Simulation summary

r²SCAN run on Tl2Ag2ZrS4 (space group C2/m) finished: r²SCAN bandgap excluding SOC = 1.01 eV